At the DFT-r2SCAN level, Mn5Ge3C in P63/mcm shows a maximum local magnetic moment of 2.78 μB, a J_s of 1.38 T, a Fermi-level spin polarization magnitude of 4 % and an energy advantage of parallel spin alignment over the best alternative arrangement of 10 meV per magnetic atom.
At the DFT-r2SCAN level, Ti₂S in P6̄2m, no. 189 (remark: the magnetic order is undecided) shows a maximum local magnetic moment of 0.15 μB, a J_s of 0.07 T, a Fermi-level spin polarization magnitude of 11 % and an energy advantage of parallel spin alignment over the best alternative arrangement of 1 meV per magnetic atom.
According to DFT-r2SCAN, WTaSr₂O₆ in I4/m, no. 87 has a maximum local magnetic moment of 1.08 μB, a J_s of 0.00 T and an energy advantage of parallel spin alignment over the best alternative arrangement of -210 meV per magnetic atom.
At the r²SCAN+rVV10 level, Mo₃V₂S₁₀ in Cmcm, no. 63 (remark: the magnetic order is undecided) shows a maximum local magnetic moment of 0.78 μB, a J_s of 0.06 T, a Fermi-level spin polarization magnitude of 8 % and an energy advantage of parallel spin alignment over the best alternative arrangement of 0.0 meV per magnetic atom.
According to r²SCAN+rVV10, LiV3Te4 in P63/mmc has a maximum local magnetic moment of 2.36 μB, a J_s of 0.00 T, a Fermi-level spin polarization magnitude of 0.00 % and an energy advantage of parallel spin alignment over the best alternative arrangement of -47 meV per magnetic atom.
At the r²SCAN+rVV10 level, Cu2Fe2WS5 in Cmcm shows a maximum local magnetic moment of 2.68 μB, a J_s of 0.00 T, a Fermi-level spin polarization magnitude of 0.00 % and an energy advantage of parallel spin alignment over the best alternative arrangement of -173 meV per magnetic atom.
According to DFT-r2SCAN, Y₈Si in P3̄m1, no. 164 (remark: the magnetic order is undecided) has a maximum local magnetic moment of 0.34 μB, a J_s of 0.01 T, a Fermi-level spin polarization magnitude of 20 % and an energy advantage of parallel spin alignment over the best alternative arrangement of -1 meV per magnetic atom.
At the DFT-r2SCAN level, Ni₃Sc₃Y₂ in Pbcm, no. 57 (remark: the magnetic order is undecided) shows a maximum local magnetic moment of 0.13 μB, a J_s of 0.03 T and a Fermi-level spin polarization magnitude of 1 %.
At the DFT-r2SCAN level, ZnCoMn₂ in P4/mmm, no. 123 shows a maximum local magnetic moment of 3.64 μB, a J_s of 0.00 T, a Fermi-level spin polarization magnitude of 0.00 % and an energy advantage of parallel spin alignment over the best alternative arrangement of -16 meV per magnetic atom.
At the DFT-r2SCAN level, ZnPd₂IrMn₂ in P4/mmm, no. 123 shows a maximum local magnetic moment of 3.93 μB, a J_s of 0.05 T, a Fermi-level spin polarization magnitude of 11 % and an energy advantage of parallel spin alignment over the best alternative arrangement of -200 meV per magnetic atom.
At the r²SCAN+U+rVV10 level, FeZrF7 in P21 shows a maximum local magnetic moment of 4.08 μB, a J_s of 0.00 T and an energy advantage of parallel spin alignment over the best alternative arrangement of -115 meV per magnetic atom.
According to DFT-r2SCAN, Ga₂Mn₃CrHf₆N₂ in Ima2, no. 46 has a maximum local magnetic moment of 3.45 μB, a J_s of 0.00 T and a Fermi-level spin polarization magnitude of 0.00 %.
According to DFT-r2SCAN, Al₂AgCr in Pmma, no. 51 has a maximum local magnetic moment of 3.35 μB, a J_s of 0.00 T, a Fermi-level spin polarization magnitude of 0.00 % and an energy advantage of parallel spin alignment over the best alternative arrangement of -204 meV per magnetic atom.
According to DFT-r2SCAN, Zr₅CaC₃ in P2₁/m, no. 11 (remark: the magnetic order is undecided) has a maximum local magnetic moment of 0.10 μB, a J_s of 0.01 T and a Fermi-level spin polarization magnitude of 3 %.
According to DFT-r2SCAN, Co₂CuSe₂ in P4̄m2, no. 115 has a maximum local magnetic moment of 2.07 μB, a J_s of 0.00 T, a Fermi-level spin polarization magnitude of 0.00 % and an energy advantage of parallel spin alignment over the best alternative arrangement of -10 meV per magnetic atom.
According to r²SCANh, MoPO₄ in P1̄, no. 2 has a maximum local magnetic moment of 1.33 μB and a J_s of 0.00 T.
According to DFT-r2SCAN, Co₃Mg₃Sc₂ in R3̄m, no. 166 (remark: the magnetic order is undecided) has a maximum local magnetic moment of 1.75 μB, a J_s of 0.28 T, a Fermi-level spin polarization magnitude of 29 % and an energy advantage of parallel spin alignment over the best alternative arrangement of 0.0 meV per magnetic atom.
According to DFT-r2SCAN, Al₃Ni₂Fe in P3̄m1, no. 164 has a maximum local magnetic moment of 1.56 μB, a J_s of 0.00 T, a Fermi-level spin polarization magnitude of 0.00 % and an energy advantage of parallel spin alignment over the best alternative arrangement of -14 meV per magnetic atom.
According to DFT-r2SCAN, RuSnBaO₅ in P6̄m2, no. 187 (remark: the magnetic order is undecided) has a maximum local magnetic moment of 1.17 μB, a J_s of 0.11 T and an energy advantage of parallel spin alignment over the best alternative arrangement of -31 meV per magnetic atom.
At the DFT-r2SCAN level, Cu₂PbO₄ in I4₁/a, no. 88 shows a maximum local magnetic moment of 0.57 μB, a J_s of 0.00 T and an energy advantage of parallel spin alignment over the best alternative arrangement of -9 meV per magnetic atom.
According to r²SCANh, Mn₃YO₅ in P6₃/mmc, no. 194 has a maximum local magnetic moment of 4.01 μB, a J_s of 0.00 T and an energy advantage of parallel spin alignment over the best alternative arrangement of -62 meV per magnetic atom.
According to r²SCAN+U, PtNiDyO₄ in Pnma, no. 62 (remark: 4f moments left out; the magnetic order is undecided) has a maximum local magnetic moment of 1.68 μB, a J_s of 0.44 T and an energy advantage of parallel spin alignment over the best alternative arrangement of 0.0 meV per magnetic atom.
According to r²SCAN+rVV10, TaAl₂ZnS₆ in Cm, no. 8 has a maximum local magnetic moment of 0.13 μB, a J_s of 0.00 T, a Fermi-level spin polarization magnitude of 39 % and an energy advantage of parallel spin alignment over the best alternative arrangement of 8 meV per magnetic atom.
At the r²SCAN+rVV10 level, CuMnOSe in P21/c shows a maximum local magnetic moment of 3.96 μB, a J_s of 0.00 T, a Fermi-level spin polarization magnitude of 0.00 % and an energy advantage of parallel spin alignment over the best alternative arrangement of -69 meV per magnetic atom.
At the r²SCAN+U level, PbCuF4 in I4/mcm shows a maximum local magnetic moment of 0.78 μB, a J_s of 0.00 T and an energy advantage of parallel spin alignment over the best alternative arrangement of -1 meV per magnetic atom.
At the r²SCAN+rVV10 level, CmPS₃ in R3̄c, no. 167 shows a maximum local magnetic moment of 6.71 μB, a J_s of 0.00 T, a Fermi-level spin polarization magnitude of 0.00 % and an energy advantage of parallel spin alignment over the best alternative arrangement of -5 meV per magnetic atom.
At the r²SCAN+U level, WMn₂O₄ in P2₁/c, no. 14 shows a maximum local magnetic moment of 4.14 μB, a J_s of 0.00 T and an energy advantage of parallel spin alignment over the best alternative arrangement of -58.7 meV per magnetic atom.
According to revTPSS, ScNbFe3Co in R3m (remark: the magnetic order is undecided) has a maximum local magnetic moment of 1.55 μB, a J_s of 0.00 T, a Fermi-level spin polarization magnitude of 0.00 % and an energy advantage of parallel spin alignment over the best alternative arrangement of -5 meV per magnetic atom.
According to DFT-r2SCAN, GaFeGe₂ in P4₂/mnm, no. 136 has a maximum local magnetic moment of 1.94 μB, a J_s of 0.33 T, a Fermi-level spin polarization magnitude of 40 % and an energy advantage of parallel spin alignment over the best alternative arrangement of 56 meV per magnetic atom.
At the DFT-r2SCAN level, FeNb₂ in P4/mmm, no. 123 shows a maximum local magnetic moment of 2.15 μB, a J_s of 0.28 T, a Fermi-level spin polarization magnitude of 29 % and an energy advantage of parallel spin alignment over the best alternative arrangement of 6 meV per magnetic atom.
According to r²SCAN+U+rVV10, VSn₂O₆ in Pbcn, no. 60 (remark: the magnetic order is undecided) has a maximum local magnetic moment of 0.81 μB, a J_s of 0.12 T and an energy advantage of parallel spin alignment over the best alternative arrangement of 0.0 meV per magnetic atom.
According to r²SCAN+rVV10, MnNiTe₃ in P3̄, no. 147 has a maximum local magnetic moment of 4.26 μB, a J_s of 0.00 T, a Fermi-level spin polarization magnitude of 0.00 % and an energy advantage of parallel spin alignment over the best alternative arrangement of -256 meV per magnetic atom.